{"compound": "Cs4Li2PBi", "space_group": "Amm2", "method": "PBEsol", "remark": "without LO-TO splitting", "highest Γ-point phonon frequency [cm^-1]": 477}
{"compound": "Zr6RuRh", "space_group": "I4/mmm", "system": "-2.4% biaxial strain in the (001) plane", "method": "r2SCAN+rVV10", "calculated band gap E_g [eV]": 0.0}
{"compound": "Cu6Hf2TiAs6", "space_group": "P-31m", "method": "PET-MAD-S 1.6 (machine-learned potential)", "B_0 [GPa]": 112}
{"compound": "cubic perovskite SrFeO3", "space_group": "Pm-3m", "system": "spins 120° spiral", "method": "PBEsol", "largest atomic spin magnetic moment [μB]": 2.791, "energy difference E − E(ferromagnetic start) [meV per Fe atom]": 203.6, "density of states within about 0.4 eV of the Fermi energy [states/eV per atom]": 0.360, "experiment": "SrFeO3 (cubic perovskite, Pm-3m): ordered moment 2.7 μB (for Fe, 77 K, stoichiometric, helical order)"}
{"compound": "Mo2S2SeTe", "system": "sheet, +2.4% biaxial strain in its plane", "method": "HSE12s", "remark": "doubtful", "E_vac − E_CBM [eV]": 4.7}
{"compound": "beryllium sulfide (BeS)", "space_group": "P42/mnm", "method": "HSE06", "mean atomic volume [Å³ per atom]": 15}
{"compound": "Hf2MoPt intermetallic", "space_group": "P4/mmm", "method": "HSE06", "lowest zone-centre optic mode frequency (negative when imaginary) [cm^-1]": 71.81}
{"compound": "CaIn2Sb", "space_group": "P4/mmm", "method": "PBEsol", "E_f [eV atom⁻¹]": -0.5}
{"compound": "chalcopyrite ZnGeP2", "space_group": "I-42d", "system": "+3% uniaxial strain along [110]", "method": "HSE06", "calculated smallest valence-to-conduction band gap at the same k-point [eV]": 1.810, "ΔE vs. the undeformed cell [meV per atom]": 7.264, "uniaxial stress (+ tensile, − compressive) [GPa]": 3.777, "experiment": "unstrained ZnGeP2 (chalcopyrite, I-42d): smallest direct gap 2.37 eV (300 K, A transition, pseudodirect material)"}
{"compound": "Hf2TeSe6", "space_group": "P-31m", "method": "HSE06+D3(BJ)", "calculated band gap E_g [eV]": 2.0}
{"compound": "Au4CdHgBr8", "space_group": "Amm2", "method": "MN15-L", "median energy of optical transitions [eV]": 6.495}
{"compound": "IrNiCuAl intermetallic", "space_group": "P4mm", "method": "PBEsol", "mean atomic volume [Å³ per atom]": 12}
{"compound": "MgPd5Hg2", "space_group": "I4/mmm", "method": "PBEsol", "density of states within about 0.2 eV of the Fermi energy [states/eV per atom]": 0.195, "Hill-averaged shear modulus G_H [GPa]": 44.25, "Hill Young's modulus E_H [GPa]": 120.8, "stiffness matrix element C11 [GPa]": 217.8, "stiffness matrix element C12 [GPa]": 85.38, "stiffness matrix element C13 [GPa]": 142.4}
{"compound": "silver indium gallium sulfide (Ag2InGaS4)", "space_group": "I-42m", "method": "CAM-B3LYP", "calculated smallest valence-to-conduction band gap at the same k-point [eV]": 4.175}
{"compound": "CdNbPt2 intermetallic", "space_group": "P4/mmm", "method": "LDA", "density of states within about 0.2 eV of the Fermi energy [states/eV per atom]": 0.423, "Fermi-surface average of v_F [10⁵ m/s]": 6.099}
{"compound": "Ag4Tl4S6TeSe", "space_group": "P1", "method": "PBEsol", "mean atomic volume [Å³ per atom]": 26}
{"compound": "GeTe5", "space_group": "Cmcm", "method": "PBEsol", "remark": "doubtful: it includes the strain energy of another functional's geometry", "E_f [eV atom⁻¹]": 0.2}
{"compound": "Fe4CoGa5", "space_group": "P4/mmm", "system": "+2% biaxial strain in the (001) plane", "method": "PBEsol", "mean atomic volume [Å³ per atom]": 12}
{"compound": "Dy2CuGa intermetallic", "space_group": "P4/mmm", "system": "-0.75% [001] uniaxial strain", "method": "LDA+U", "remark": "not the ground state", "net spin moment [μB per atom]": 2.6}
{"compound": "PtBiSn6 intermetallic", "space_group": "R-3", "method": "PBEsol", "density of states within about 0.2 eV of the Fermi energy [states/eV per atom]": 0.475}
{"compound": "magnesium lanthanum zirconium oxide (MgLa2ZrO6)", "space_group": "R-3", "system": "+1.5% biaxial strain parallel to (0001)", "method": "GAM", "remark": "doubtful", "electron band mass [m_e]": 9.01}
{"compound": "C8H16N2O8S2", "space_group": "P-1", "method": "DD-RSH-CAM", "calculated smallest valence-to-conduction band gap at the same k-point [eV]": 7.033}
{"compound": "vanadium iridium nickel silicide (V2IrNi2Si4)", "space_group": "P3m1", "system": "uniaxially strained by +2% along [0001], zero transverse strain", "method": "vdW-DF-C09", "density of states within about 0.2 eV of the Fermi energy [states/eV per atom]": 0.563, "near-E_F spin polarization [%]": 42.02, "largest atomic spin magnetic moment [μB]": 0.650}
{"compound": "CoAu2CuIn", "space_group": "P3m1", "method": "MACE-MPA-0 (machine-learned potential)", "lowest zone-centre optic mode frequency (negative when imaginary) [cm^-1]": 52.09}